Relaxed structures from a DFT study of interstitial Ni at the 30° Shockley partial in Ge (Fd-3m)

They can include metastable forms and reference structures, such as a clean host or a free molecule. Learned potentials proposed many of the starting structures, and made any amorphous part.

The defect in the dipole's cell (Ge576Ni, charge -2), relaxed in r2SCAN:
577
Lattice="21.4749 -19.7064 0.976 20.3655 19.7064 -0.8394 0 0 16.0607" pbc="T T T"
Ge 12.516 9.426 -0.336
Ge 28.771 10.253 -0.282
Ge 17.224 6.145 -0.157
Ge 26.493 6.963 -0.195
Ge 26.472 9.412 -0.2
Ge 14.855 10.24 -0.207
Ge 14.886 12.71 -0.183
Ge 21.941 2.861 -0.054
Ge 17.279 3.687 -0.087
Ge 24.243 3.687 -0.085
Ge 24.187 6.141 -0.138
Ge 19.545 6.96 -0.13
Ge 19.527 9.419 -0.143
Ge 21.846 10.236 -0.142
Ge 21.856 12.694 -0.111
Ge 17.225 13.522 -0.116
Ge 24.171 13.515 -0.142
Ge 24.209 15.972 -0.072
Ge 17.286 15.983 -0.033
Ge 19.625 16.812 -0.014
Ge 19.743 -0.416 0.085
Ge 15.197 0.406 0.078
Ge 22.041 0.406 0.059
Ge 26.88 -2.854 0.24
Ge 12.933 -0.43 0.165
Ge 12.969 -2.9 0.292
Ge 29.338 -6.932 0.415
Ge 31.625 -3.573 0.396
Ge 10.747 -6.3 0.459
Ge 31.679 -6.069 0.537
Ge 10.74 -3.894 0.46
Ge 8.411 -7.023 0.583
Ge 6.144 -2.894 0.703
Ge 34.131 -2.858 0.912
Ge 6.201 -0.41 0.875
Ge 3.945 0.429 0.974
Ge 41.292 -0.423 1.11
Ge 39.005 0.419 1.171
Ge 4.228 2.887 1.187
Ge 34.387 -0.387 1.341
Ge 6.595 3.689 1.266
Ni 32.291 -1.462 1.425
Ge 6.646 6.156 1.359
Ge 34.566 3.766 1.482
Ge 34.585 6.206 1.533
Ge 8.995 6.944 1.575
Ge 11.346 10.277 1.642
Ge 32.263 2.993 1.699
Ge 29.958 7.009 1.667
Ge 29.944 9.448 1.693
Ge 9.598 -0.65 1.797
Ge 11.435 2.81 1.756
Ge 13.753 3.671 1.842
Ge 13.71 6.136 1.751
Ge 27.666 6.155 1.799
Ge 16.039 6.96 1.834
Ge 16.031 9.424 1.814
Ge 25.314 10.229 1.818
Ge 25.316 12.678 1.844
Ge 18.458 2.863 1.942
Ge 25.417 2.867 1.92
Ge 20.769 3.682 1.944
Ge 27.71 3.701 1.851
Ge 20.712 6.138 1.885
Ge 23.025 6.957 1.871
Ge 23.003 9.411 1.861
Ge 18.36 10.24 1.863
Ge 18.379 12.701 1.894
Ge 20.704 13.52 1.908
Ge 30.071 -0.387 1.979
Ge 25.55 0.412 2.007
Ge 20.758 15.979 1.984
Ge 23.079 16.809 1.961
Ge 16.284 -0.419 2.138
Ge 23.25 -0.417 2.053
Ge 11.748 0.385 2.146
Ge 18.583 0.409 2.092
Ge 18.761 -16.816 2.185
Ge 21.083 -15.986 2.161
Ge 21.136 -13.527 2.239
Ge 21.064 -3.69 2.201
Ge 16.418 -2.875 2.225
Ge 23.375 -2.871 2.204
Ge 16.525 -12.686 2.301
Ge 23.462 -12.708 2.254
Ge 16.524 -10.237 2.327
Ge 23.48 -10.246 2.284
Ge 18.835 -9.419 2.285
Ge 25.809 -9.43 2.333
Ge 18.811 -6.964 2.274
Ge 25.802 -6.965 2.312
Ge 14.171 -6.165 2.347
Ge 21.124 -6.146 2.261
Ge 14.126 -3.712 2.295
Ge 28.076 -3.665 2.293
Ge 28.131 -6.134 2.394
Ge 9.582 -3.007 2.435
Ge 30.414 -2.853 2.421
Ge 32.239 0.67 2.43
Ge 30.493 -10.275 2.502
Ge 11.895 -9.459 2.453
Ge 11.881 -7.021 2.479
Ge 32.855 -6.94 2.582
Ge 7.256 -6.217 2.611
Ge 7.279 -3.778 2.656
Ge 35.209 -6.17 2.802
Ge 7.572 0.378 2.799
Ge 35.273 -3.709 2.912
Ge 37.626 -2.893 2.97
Ge 2.831 -0.425 2.975
Ge 0.546 0.417 3.037
Ge 37.886 -0.431 3.176
Ge 35.632 0.426 3.303
Ge 7.797 2.829 3.253
Ge 35.697 2.904 3.449
Ge 10.173 6.08 3.619
Ge 33.429 7.012 3.561
Ge 10.167 3.584 3.691
Ge 31.102 3.878 3.68
Ge 31.095 6.286 3.685
Ge 12.508 6.94 3.731
Ge 12.516 9.425 3.68
Ge 28.788 10.236 3.732
Ge 28.873 2.882 3.85
Ge 26.504 6.969 3.816
Ge 26.478 9.419 3.813
Ge 14.856 10.236 3.815
Ge 14.885 12.705 3.846
Ge 14.949 2.856 3.893
Ge 17.271 3.679 3.93
Ge 24.251 3.685 3.927
Ge 17.217 6.14 3.859
Ge 24.199 6.14 3.874
Ge 19.539 6.958 3.885
Ge 19.526 9.417 3.871
Ge 21.846 10.237 3.873
Ge 21.863 12.696 3.902
Ge 17.221 13.521 3.909
Ge 24.181 13.516 3.87
Ge 24.229 15.975 3.937
Ge 28.912 0.408 3.988
Ge 21.949 2.863 3.959
Ge 17.284 15.983 3.999
Ge 19.617 16.81 4.013
Ge 19.792 -0.414 4.086
Ge 26.639 -0.413 4.067
Ge 15.07 0.403 4.127
Ge 22.09 0.409 4.059
Ge 22.215 -16.818 4.16
Ge 17.635 -15.975 4.22
Ge 24.553 -15.989 4.181
Ge 17.59 -3.695 4.23
Ge 24.555 -3.696 4.233
Ge 19.892 -2.869 4.199
Ge 12.764 -0.457 4.242
Ge 17.671 -13.52 4.288
Ge 24.617 -13.528 4.264
Ge 19.985 -12.7 4.257
Ge 26.956 -12.715 4.333
Ge 19.992 -10.242 4.288
Ge 15.366 -9.422 4.346
Ge 22.311 -9.426 4.289
Ge 15.344 -6.972 4.341
Ge 22.291 -6.968 4.277
Ge 24.612 -6.154 4.303
Ge 17.649 -6.149 4.284
Ge 12.97 -2.903 4.314
Ge 26.869 -2.86 4.27
Ge 13.067 -10.264 4.427
Ge 26.984 -10.246 4.354
Ge 29.335 -6.948 4.429
Ge 29.323 -9.431 4.483
Ge 10.699 -6.172 4.484
Ge 10.682 -3.709 4.493
Ge 31.695 -3.622 4.485
Ge 8.408 -7.023 4.599
Ge 31.677 -6.107 4.555
Ge 6.186 -2.924 4.708
Ge 6.399 -0.458 4.821
Ge 34.077 -2.862 4.896
Ge 4.097 0.409 4.938
Ge 32.293 0.643 4.969
Ge 41.23 -0.425 5.171
Ge 38.943 0.416 5.243
Ge 4.25 2.878 5.191
Ge 34.436 -0.426 5.264
Ge 6.609 3.679 5.261
Ge 6.655 6.149 5.364
Ge 34.583 3.786 5.478
Ge 34.589 6.221 5.547
Ge 32.288 3.002 5.602
Ge 9 6.94 5.586
Ge 29.952 7.014 5.732
Ge 29.943 9.451 5.734
Ge 11.347 10.266 5.664
Ge 11.403 2.793 5.786
Ge 13.7 6.124 5.771
Ge 27.66 6.156 5.818
Ge 16.031 9.414 5.831
Ge 25.313 10.225 5.833
Ge 30.249 -0.382 5.925
Ge 25.41 2.869 5.944
Ge 13.734 3.653 5.864
Ge 27.703 3.703 5.854
Ge 20.714 6.139 5.897
Ge 16.033 6.949 5.853
Ge 23.027 6.956 5.881
Ge 23.002 9.41 5.874
Ge 18.36 10.233 5.878
Ge 18.386 12.695 5.907
Ge 25.31 12.674 5.865
Ge 20.711 13.518 5.92
Ge 18.463 2.864 5.954
Ge 20.773 3.683 5.956
Ge 20.77 15.977 5.996
Ge 23.093 16.81 5.968
Ge 16.321 -0.421 6.101
Ge 23.219 -0.418 6.101
Ge 18.611 0.41 6.072
Ge 25.508 0.415 6.07
Ge 18.751 -16.817 6.211
Ge 21.075 -15.985 6.184
Ge 21.059 -3.69 6.218
Ge 16.422 -2.876 6.23
Ge 23.368 -2.872 6.22
Ge 21.131 -13.526 6.258
Ge 16.53 -12.681 6.311
Ge 23.456 -12.703 6.273
Ge 16.525 -10.233 6.342
Ge 23.479 -10.242 6.3
Ge 18.836 -9.417 6.302
Ge 18.809 -6.963 6.294
Ge 25.804 -6.961 6.326
Ge 21.121 -6.146 6.279
Ge 14.132 -3.715 6.316
Ge 28.098 -3.663 6.309
Ge 11.577 0.362 6.27
Ge 11.895 -9.463 6.439
Ge 25.809 -9.427 6.351
Ge 11.886 -7.027 6.441
Ge 14.177 -6.168 6.355
Ge 28.136 -6.134 6.406
Ge 30.431 -2.811 6.4
Ge 30.493 -10.28 6.519
Ge 32.843 -6.958 6.602
Ge 7.249 -6.223 6.631
Ge 9.549 -2.996 6.584
Ge 7.256 -3.786 6.703
Ge 35.187 -6.16 6.818
Ge 35.232 -3.689 6.92
Ge 2.9 -0.423 6.932
Ge 7.388 0.414 6.923
Ge 37.592 -2.886 6.989
Ge 0.614 0.418 7.006
Ge 37.745 -0.416 7.237
Ge 9.527 -0.644 7.26
Ge 7.761 2.849 7.287
Ge 35.443 0.449 7.357
Ge 35.654 2.915 7.469
Ge 10.165 6.083 7.639
Ge 33.429 7.017 7.579
Ge 10.148 3.591 7.715
Ge 31.15 3.707 7.689
Ge 31.136 6.167 7.694
Ge 12.504 6.938 7.75
Ge 12.517 9.419 7.698
Ge 28.771 10.253 7.747
Ge 26.493 6.963 7.832
Ge 26.472 9.412 7.829
Ge 14.855 10.236 7.825
Ge 14.885 12.707 7.849
Ge 29.057 0.449 7.938
Ge 14.965 2.855 7.904
Ge 28.863 2.895 7.859
Ge 17.279 3.685 7.943
Ge 24.242 3.689 7.944
Ge 17.225 6.143 7.874
Ge 24.187 6.142 7.891
Ge 19.546 6.96 7.9
Ge 19.528 9.418 7.888
Ge 21.847 10.235 7.889
Ge 21.858 12.693 7.92
Ge 17.224 13.52 7.915
Ge 24.172 13.515 7.888
Ge 26.753 -0.41 8.048
Ge 21.94 2.862 7.976
Ge 17.286 15.981 7.999
Ge 24.211 15.972 7.959
Ge 19.626 16.81 8.018
Ge 19.74 -0.416 8.114
Ge 15.197 0.406 8.108
Ge 22.038 0.406 8.087
Ge 22.231 -16.817 8.167
Ge 17.611 -15.983 8.239
Ge 24.567 -15.99 8.185
Ge 17.58 -3.692 8.247
Ge 24.56 -3.688 8.243
Ge 19.881 -2.871 8.214
Ge 12.933 -0.429 8.195
Ge 17.658 -13.524 8.306
Ge 24.623 -13.529 8.272
Ge 19.977 -12.704 8.275
Ge 26.963 -12.723 8.342
Ge 19.992 -10.245 8.304
Ge 22.311 -9.426 8.306
Ge 22.296 -6.966 8.291
Ge 17.637 -6.148 8.301
Ge 24.618 -6.148 8.317
Ge 12.969 -2.899 8.322
Ge 26.881 -2.863 8.277
Ge 26.986 -10.251 8.368
Ge 13.049 -10.244 8.445
Ge 15.359 -9.427 8.363
Ge 15.332 -6.978 8.36
Ge 29.329 -6.947 8.446
Ge 29.322 -9.431 8.498
Ge 10.747 -6.301 8.489
Ge 10.74 -3.894 8.49
Ge 31.671 -3.595 8.489
Ge 8.411 -7.023 8.612
Ge 31.665 -6.09 8.562
Ge 6.146 -2.895 8.733
Ge 34.042 -2.837 8.926
Ge 6.203 -0.411 8.905
Ge 3.947 0.428 9.003
Ge 41.295 -0.424 9.139
Ge 39.01 0.418 9.2
Ge 4.229 2.886 9.217
Ge 6.595 3.687 9.296
Ge 34.266 -0.386 9.377
Ge 6.646 6.154 9.39
Ge 34.559 3.77 9.52
Ge 34.582 6.208 9.565
Ge 8.994 6.942 9.607
Ge 32.255 2.999 9.741
Ge 29.954 7.014 9.699
Ge 29.942 9.452 9.724
Ge 11.346 10.27 9.676
Ge 9.599 -0.65 9.827
Ge 11.435 2.81 9.787
Ge 13.711 6.135 9.783
Ge 27.664 6.157 9.828
Ge 16.032 9.422 9.845
Ge 25.314 10.229 9.848
Ge 25.414 2.869 9.949
Ge 13.753 3.67 9.874
Ge 27.706 3.704 9.878
Ge 20.712 6.138 9.916
Ge 16.04 6.959 9.865
Ge 23.025 6.957 9.901
Ge 23.003 9.412 9.892
Ge 18.36 10.239 9.893
Ge 18.38 12.7 9.923
Ge 25.316 12.678 9.875
Ge 20.706 13.519 9.938
Ge 30.084 -0.392 10.028
Ge 25.541 0.413 10.035
Ge 18.458 2.863 9.973
Ge 20.769 3.682 9.974
Ge 20.76 15.978 10.015
Ge 23.081 16.809 9.991
Ge 23.243 -0.416 10.082
Ge 18.582 0.409 10.122
Ge 18.762 -16.817 10.215
Ge 21.083 -15.987 10.192
Ge 21.058 -3.69 10.229
Ge 23.367 -2.871 10.227
Ge 16.283 -0.419 10.168
Ge 11.748 0.385 10.177
Ge 21.136 -13.528 10.269
Ge 16.523 -12.687 10.332
Ge 23.461 -12.709 10.285
Ge 23.478 -10.247 10.314
Ge 18.834 -9.419 10.315
Ge 18.81 -6.965 10.304
Ge 25.796 -6.968 10.341
Ge 21.122 -6.146 10.29
Ge 14.126 -3.711 10.326
Ge 28.077 -3.678 10.327
Ge 16.417 -2.875 10.255
Ge 16.523 -10.237 10.358
Ge 25.807 -9.432 10.364
Ge 14.171 -6.164 10.378
Ge 28.124 -6.143 10.424
Ge 30.395 -2.817 10.415
Ge 32.237 0.641 10.376
Ge 30.492 -10.279 10.535
Ge 11.894 -9.457 10.484
Ge 11.88 -7.019 10.51
Ge 9.583 -3.007 10.465
Ge 32.845 -6.951 10.605
Ge 7.257 -6.217 10.641
Ge 7.28 -3.779 10.686
Ge 35.194 -6.163 10.822
Ge 7.572 0.378 10.829
Ge 35.243 -3.697 10.914
Ge 37.611 -2.894 10.993
Ge 2.835 -0.426 11.004
Ge 0.552 0.417 11.063
Ge 37.896 -0.436 11.201
Ge 35.638 0.403 11.297
Ge 7.797 2.828 11.284
Ge 35.696 2.887 11.473
Ge 10.174 6.08 11.65
Ge 33.426 7.014 11.593
Ge 10.167 3.584 11.722
Ge 31.096 3.885 11.715
Ge 31.09 6.291 11.717
Ge 12.516 9.425 11.713
Ge 12.508 6.94 11.763
Ge 26.503 6.971 11.846
Ge 26.477 9.421 11.844
Ge 14.854 10.241 11.84
Ge 28.788 10.237 11.764
Ge 14.949 2.856 11.925
Ge 28.864 2.893 11.88
Ge 17.217 6.14 11.89
Ge 24.198 6.141 11.904
Ge 19.54 6.958 11.916
Ge 19.527 9.418 11.902
Ge 21.846 10.237 11.903
Ge 14.881 12.712 11.866
Ge 21.863 12.696 11.932
Ge 17.219 13.521 11.935
Ge 24.181 13.516 11.901
Ge 28.896 0.424 12.007
Ge 21.948 2.863 11.989
Ge 17.271 3.679 11.962
Ge 24.249 3.686 11.956
Ge 17.276 15.983 12.023
Ge 24.229 15.975 11.968
Ge 19.613 16.81 12.038
Ge 19.789 -0.414 12.117
Ge 26.631 -0.411 12.092
Ge 22.086 0.409 12.089
Ge 22.218 -16.818 12.189
Ge 17.632 -15.98 12.248
Ge 24.555 -15.989 12.211
Ge 19.891 -2.869 12.229
Ge 15.07 0.403 12.158
Ge 17.669 -13.524 12.318
Ge 24.617 -13.528 12.295
Ge 19.983 -12.702 12.288
Ge 19.991 -10.244 12.318
Ge 22.31 -9.427 12.32
Ge 22.29 -6.969 12.307
Ge 24.61 -6.153 12.333
Ge 17.648 -6.149 12.315
Ge 17.59 -3.695 12.261
Ge 24.542 -3.695 12.256
Ge 12.971 -2.903 12.346
Ge 26.85 -2.861 12.286
Ge 12.764 -0.457 12.274
Ge 26.956 -12.715 12.363
Ge 26.984 -10.245 12.384
Ge 15.365 -9.421 12.376
Ge 15.344 -6.972 12.372
Ge 13.066 -10.262 12.458
Ge 29.322 -9.43 12.513
Ge 29.333 -6.947 12.458
Ge 10.699 -6.171 12.515
Ge 10.683 -3.708 12.524
Ge 31.676 -3.598 12.484
Ge 8.408 -7.022 12.631
Ge 31.671 -6.09 12.57
Ge 6.187 -2.924 12.738
Ge 34.062 -2.853 12.914
Ge 6.399 -0.458 12.852
Ge 32.306 0.633 12.944
Ge 4.097 0.409 12.969
Ge 41.237 -0.425 13.196
Ge 4.251 2.878 13.221
Ge 34.447 -0.423 13.274
Ge 38.955 0.415 13.266
Ge 6.61 3.679 13.292
Ge 6.655 6.15 13.394
Ge 34.583 3.779 13.501
Ge 32.289 2.985 13.618
Ge 34.589 6.215 13.573
Ge 9.001 6.942 13.617
Ge 11.344 10.278 13.691
Ge 11.403 2.793 13.817
Ge 13.7 6.125 13.803
Ge 27.658 6.162 13.849
Ge 29.952 7.015 13.766
Ge 29.943 9.452 13.767
Ge 30.251 -0.367 13.93
Ge 13.734 3.654 13.895
Ge 27.699 3.711 13.884
Ge 20.715 6.139 13.928
Ge 16.032 6.952 13.882
Ge 23.027 6.956 13.912
Ge 16.029 9.418 13.858
Ge 23.002 9.41 13.905
Ge 18.359 10.235 13.908
Ge 25.312 10.226 13.865
Ge 18.384 12.696 13.935
Ge 25.31 12.674 13.896
Ge 20.71 13.519 13.95
Ge 18.464 2.864 13.985
Ge 25.408 2.871 13.972
Ge 20.773 3.683 13.987
Ge 20.767 15.978 14.023
Ge 23.091 16.811 13.997
Ge 16.321 -0.421 14.133
Ge 23.217 -0.417 14.13
Ge 18.611 0.41 14.104
Ge 25.505 0.416 14.097
Ge 18.755 -16.818 14.237
Ge 21.077 -15.984 14.213
Ge 21.059 -3.691 14.249
Ge 21.132 -13.525 14.288
Ge 16.529 -12.683 14.341
Ge 23.457 -12.703 14.303
Ge 23.479 -10.242 14.33
Ge 18.835 -9.418 14.332
Ge 18.809 -6.964 14.325
Ge 21.121 -6.146 14.31
Ge 14.133 -3.715 14.347
Ge 28.068 -3.662 14.32
Ge 16.423 -2.876 14.262
Ge 23.368 -2.871 14.25
Ge 11.577 0.362 14.301
Ge 16.525 -10.234 14.372
Ge 25.809 -9.426 14.381
Ge 25.804 -6.961 14.356
Ge 14.177 -6.168 14.386
Ge 28.134 -6.13 14.434
Ge 30.385 -2.801 14.387
Ge 30.493 -10.278 14.549
Ge 11.895 -9.463 14.471
Ge 11.886 -7.026 14.472
Ge 32.84 -6.94 14.623
Ge 9.548 -2.996 14.615
Ge 7.248 -6.223 14.663
Ge 7.255 -3.786 14.734
Ge 35.188 -6.16 14.842
Ge 35.226 -3.691 14.925
Ge 37.59 -2.885 15.015
Ge 2.899 -0.422 14.963
Ge 0.612 0.418 15.037
Ge 7.387 0.415 14.954
Ge 9.527 -0.644 15.291
Ge 37.76 -0.416 15.255
Ge 7.761 2.85 15.317
Ge 35.465 0.451 15.355
Ge 35.663 2.916 15.49
Ge 33.431 7.013 15.606
Ge 10.148 3.592 15.745
Ge 31.151 3.694 15.707
Ge 10.165 6.085 15.669
Ge 31.14 6.159 15.723
Ge 12.502 6.942 15.778
Ge 29.059 0.457 15.949
Ge 14.965 2.855 15.935
Ge 28.859 2.9 15.886
Ge 26.756 -0.403 16.071
Ge 22.231 -16.817 16.198
Ge 24.568 -15.989 16.215
Ge 19.884 -2.871 16.247
Ge 17.617 -15.98 16.266
Ge 17.661 -13.522 16.335
Ge 24.625 -13.527 16.303
Ge 19.979 -12.702 16.305
Ge 19.993 -10.243 16.334
Ge 22.313 -9.424 16.336
Ge 22.298 -6.965 16.321
Ge 17.637 -6.148 16.332
Ge 24.62 -6.147 16.348
Ge 17.582 -3.693 16.278
Ge 24.561 -3.686 16.276
Ge 26.965 -12.72 16.372
Ge 26.989 -10.246 16.398
Ge 15.36 -9.429 16.393
Ge 15.332 -6.978 16.39
Ge 13.05 -10.247 16.474
Ge 29.326 -9.421 16.526
